| Formula | Space group | Theory | Remark | Specific surface energy [J/m2] |
|---|---|---|---|---|
| (110)-oriented Hf₃TiSn₄O₁₂ surface | Pm | r2SCAN | perhaps lowered by a distortion | 0.9 |